trigonal ordered In0.5Ga0.5Se0.75Te0.25 [P3m1, No. 156], strained +3.38% in shear between [11-20] and [1-100] / PBE+D3(BJ) / ΔE vs. the undeformed cell: 2.121 meV atom⁻¹ / τ: 0.764 GPa
monoclinic Mn2O4Y [C2/c, No. 15], biaxial ε_∥ = -1%, (001) plane / SevenNet-0 (machine-learned potential) (remark: not the ground state) / ΔE vs. the undeformed cell: 1.493 meV atom⁻¹ / average of the two in-plane principal stresses (tension taken as positive): -1.794 GPa
Zn3STe2 [C222], -2.4% biaxial strain in the (001) plane / MACE-MPA-0 (machine-learned potential) / ΔE vs. the undeformed cell: 5.701 meV atom⁻¹ / average of the two in-plane principal stresses (tension taken as positive): -1.455 GPa
TlGaBi2 [P4/mmm], -0.8% uniaxial strain along [100] / PET-OMat-S (machine-learned potential) / ΔE vs. the undeformed cell: 0.212 meV atom⁻¹ / uniaxial stress (tension positive): -0.274 GPa
rhombohedral aluminium carbide [R-3m, No. 166], +3% biaxial strain in (0001), no Poisson relaxation / DFT (PBEsol) / ΔE vs. the undeformed cell: 26.67 meV atom⁻¹ / average of the two in-plane principal stresses (tension taken as positive): 11.60 GPa
Na2Si2O5 [Ccc2], +0.5% biaxial strain in the (001) plane / MACE-MPA-0 (machine-learned potential) / ΔE vs. the undeformed cell: 0.328 meV atom⁻¹ / average of the two in-plane principal stresses (tension taken as positive): 0.725 GPa
monoclinic AlGaIn4N6 [Cm, No. 8], +1% [001] uniaxial strain / DFT (PBE) (remark: doubtful: it includes the strain energy of another functional's geometry) / ΔE vs. the undeformed cell: -0.829 meV atom⁻¹
rhombohedral Mg2O8Pt3 [R-3m, No. 166], biaxial ε_∥ = +2%, (10-10) plane / MACE-MPA-0 (machine-learned potential) / ΔE vs. the undeformed cell: 6.151 meV atom⁻¹ / average of the two in-plane principal stresses (tension taken as positive): 4.019 GPa
trigonal C6Si5Ti [P3m1, No. 156], +0.5% [11-20] uniaxial strain / DFT (PBEsol) / ΔE vs. the undeformed cell: 0.292 meV atom⁻¹ / uniaxial stress (tension positive): 1.960 GPa
rhombohedral InO3Sc [R-3, No. 148], biaxial ε_∥ = -0.5%, (0001) plane / MACE-MPA-0 (machine-learned potential) / ΔE vs. the undeformed cell: 0.628 meV atom⁻¹ / average of the two in-plane principal stresses (tension taken as positive): -1.507 GPa
MgZnF4 [Cmmm], -1.5% biaxial strain in the (001) plane / revPBE / ΔE vs. the undeformed cell: 2.413 meV atom⁻¹ / average of the two in-plane principal stresses (tension taken as positive): -2.183 GPa
orthorhombic ordered ZnSe0.6Te0.4 [Imm2, No. 44], -1% [001] uniaxial strain / Stillinger-Weber (force field) / ΔE vs. the undeformed cell: 0.525 meV atom⁻¹ / uniaxial stress (tension positive): -0.659 GPa
HfTiO4 [I-4m2], -3% biaxial strain in the (100) plane / SevenNet-0 (machine-learned potential) / ΔE vs. the undeformed cell: 23.61 meV atom⁻¹ / average of the two in-plane principal stresses (tension taken as positive): -10.15 GPa
Pd5B [I4/mmm], +2.4% uniaxial strain along [110], other dimensions held / PET-OMAD-S (machine-learned potential) / ΔE vs. the undeformed cell: 6.782 meV atom⁻¹ / uniaxial stress (tension positive): 6.443 GPa
orthorhombic GeO6Si2 [C222, No. 21], +1.6% [100] uniaxial strain / DFT (PBEsol) / ΔE vs. the undeformed cell: 1.286 meV atom⁻¹ / uniaxial stress (tension positive): 1.910 GPa
monoclinic ordered Hf0.25Zr0.75N [C2/m, No. 12], +2.4% strain along [010], no Poisson relaxation / SevenNet-0 (machine-learned potential) / ΔE vs. the undeformed cell: 8.142 meV atom⁻¹ / uniaxial stress (tension positive): 8.761 GPa
SnGeSiN4 [Cm], -1% biaxial strain in the (001) plane / PET-OMat-S+D3(BJ) (machine-learned potential) / ΔE vs. the undeformed cell: 3.564 meV atom⁻¹ / average of the two in-plane principal stresses (tension taken as positive): -5.570 GPa
InAl2N3 [P3m1], -4.5% biaxial strain in the (0001) plane / PET-OMat-S (machine-learned potential) / ΔE vs. the undeformed cell: 61.62 meV atom⁻¹ / average of the two in-plane principal stresses (tension taken as positive): -18.99 GPa
Au4Ag [C2/m], +1.5% uniaxial strain along [010] / PET-OMAD-S (machine-learned potential) / ΔE vs. the undeformed cell: 0.894 meV atom⁻¹ / uniaxial stress (tension positive): 1.046 GPa
Ga2AlN3 [P3m1], +2.4% uniaxial strain along [11-20] / PET-MAD-S 1.6+D3(BJ) (machine-learned potential) / ΔE vs. the undeformed cell: 5.809 meV atom⁻¹ / uniaxial stress (tension positive): 7.049 GPa
monoclinic La2LuO6Y [Pm, No. 6], biaxial ε_∥ = -1.6%, (100) plane / PET-OMat-S (machine-learned potential) / ΔE vs. the undeformed cell: 5.466 meV atom⁻¹ / average of the two in-plane principal stresses (tension taken as positive): -3.742 GPa
rhombohedral N2NaNb [R-3m, No. 166], +3% biaxial strain in (0001), no Poisson relaxation / DFT (PBEsol) / ΔE vs. the undeformed cell: 29.99 meV atom⁻¹ / average of the two in-plane principal stresses (tension taken as positive): 13.01 GPa
HfNI (hafnium nitride iodide), atomically thin sheet, +1% in-plane biaxial strain / PET-OMat-S+D3(BJ) (machine-learned potential) / ΔE vs. the undeformed cell: 2.774 meV atom⁻¹ / mean normal membrane stress (tension positive): 2.216 N/m
monoclinic O6Si2Sn [C2, No. 5], -0.5% [100] uniaxial strain / DFT (PBE) / ΔE vs. the undeformed cell: 0.095 meV atom⁻¹ / uniaxial stress (tension positive): -0.216 GPa
RbNaCO3 [P3m1], -1% uniaxial strain along [0001] / DFT (PBEsol) / ΔE vs. the undeformed cell: 0.198 meV atom⁻¹ / uniaxial stress (tension positive): -0.307 GPa
monoclinic Bi2Sb4Se2Te7 [Cm, No. 8], biaxial ε_∥ = -3%, (100) plane / PBE+D3(BJ) / ΔE vs. the undeformed cell: 15.72 meV atom⁻¹ / average of the two in-plane principal stresses (tension taken as positive): -2.848 GPa
hexagonal ordered Sn0.5Ge0.5 [P63mc, No. 186], biaxial ε_∥ = -1.2%, (11-20) plane / PET-OMAD-S (machine-learned potential) / ΔE vs. the undeformed cell: 2.355 meV atom⁻¹ / average of the two in-plane principal stresses (tension taken as positive): -1.086 GPa
PtCuAsS2 [Cmc21], +2.4% uniaxial strain along [010] / DFT (r2SCAN) / ΔE vs. the undeformed cell: 4.005 meV atom⁻¹ / uniaxial stress (tension positive): 3.014 GPa
monoclinic NbO12Ti5 [C2/m, No. 12], biaxial ε_∥ = -1.6%, (001) plane / GFN1-xTB (tight binding) / ΔE vs. the undeformed cell: 4.417 meV atom⁻¹ / average of the two in-plane principal stresses (tension taken as positive): -4.785 GPa
ordered WSe1.5S0.5, atomically thin sheet, uniaxial strain of +1% parallel to the shortest primitive vector / Stillinger-Weber (force field) / ΔE vs. the undeformed cell: 1.160 meV atom⁻¹ / uniaxial stress (tension positive): 1.213 N/m
monoclinic GeO7Sc2Si [Cm, No. 8], strained +3% in shear between [010] and [001] / PET-MAD-S 1.6 (machine-learned potential) / ΔE vs. the undeformed cell: 2.718 meV atom⁻¹ / τ: 2.410 GPa
CuBiSCl2 [Cmcm], -1% uniaxial strain along [010] / DFT (PBEsol) (remark: doubtful: it relaxed to a cell whose proportions differ from the given one's by over 8%) / ΔE vs. the undeformed cell: 0.190 meV atom⁻¹ / uniaxial stress (tension positive): -0.295 GPa